First-principles data

Nb$_{2}$Cr$_{3}$Si (space group R$\bar{3}$m), neutral point defect $\mathrm{Cr_{Nb}}$, 24 atoms/cell by r²SCAN => mean outward shift of the defect site's first shell of neighbours -0.015 Å, largest shift of a host atom 0.043 Å
Mg$_{2}$Cd$_{2}$S$_{3}$Te (space group R3m), (11$\bar{2}$0) face, d$_{slab}$ = 4.2 Å by HSE06 => electron affinity 3.19 eV
NiCuAl$_{4}$ (space group P$\bar{3}$m1), neutral point defect $\mathrm{V_{Al}}$ (12-fold site), 24-atom simulation cell, with respect to the elemental phases by PBEsol => formation energy 1.33 eV
Li$_{6}$NCl$_{3}$ (space group P$\bar{3}$m1) by PET-OMat-S (machine-learned potential) (remark: without LO-TO splitting) => highest zone-center phonon 684 cm-1
Pd$_{5}$Sn$_{2}$ (space group C2/c) by r2SCAN+SOC => density of states within about 0.4 eV of the Fermi level 0.359 states/eV per atom
Hf$_{3}$Si$_{2}$ (space group P4/mbm), point defect $\mathrm{Pb_{Hf}}$ (6-fold site), 1 in every 18 substituted by r²SCAN => substitution energy 3.84 eV
K3NaAu2Sb2 (space group Pm), Pb substituting for Au, 1 in 8 by PBEsol (remark: doubtful) => substitution energy 0.99 eV
CsRbPdSe2 (space group Imm2), neutral O interstitial, 35-atom cell, from the pure elements by PBEsol => formation energy -1.21 eV
La6Ni4N6Sb3P (space group Amm2) by r2SCAN+rVV10 (remark: doubtful: it includes the strain energy of another functional's geometry) => formation energy -1.08 eV/atom
Mg$_{5}$Au$_{6}$Ga (space group C2/m) by WC (remark: doubtful) => density of states within about 0.4 eV of the Fermi level 0.328 states/eV per atom
ScCu$_{3}$Ga$_{2}$ (space group P6$_{3}$/mmc), (10$\bar{1}$0) face, d$_{slab}$ = 7.2 Å by PBEsol => work function 4.46 eV
CoNi$_{2}$Cu$_{5}$ (space group Pm), neutral point defect $\mathrm{Ni_{Cu}}$ (next to 11 Cu and 1 Ni), 32 atoms/cell by HISS (remark: doubtful: the cells may be in different spin or electronic states, so their differences needn't come from the stated change) => density of states within about 0.4 eV of the Fermi level 0.229 states/eV per atom, spin polarisation near the Fermi level -12.90 %, net spin moment of the cell 15.79 μB, largest spin moment on one atom 2.354 μB
MgPt4Pd4 (space group I4/mmm) by r²SCAN => lattice constant a 8.399 Å, lattice constant c 3.856 Å, density 15.02 g/cm³, mean distance to the nearest neighbour 2.755 Å, shortest distance between two atoms 2.753 Å
ZnSbI (space group Cmcm), 2D form, 1-layer slab by r2SCAN+D3(BJ) => formation energy -0.44 eV/atom
NbNi$_{5}$ (space group P$\bar{1}$) by PBEsol => volume 11.4 Å³/atom
YB (space group Cmcm) by HISS => calculated band gap 0.00 eV